Simulation summary

When InGaAl4Se6 (space group Cm) is calculated with HSE06+D3, the calculated band gap is 2.39 eV. When MgCdPbHgSe4 (space group I-4) (at 4.5 GPa) is calculated with HSE06, the calculated band gap is 1.69 eV.